Calculations on YRh4Al3 (space group R-3m) with r²SCAN yield a reflectance (450 nm) of 47 %, a reflectance (550 nm) of 51 %, a reflectance (633 nm) of 52 % and a reflectance (650 nm) of 54 %.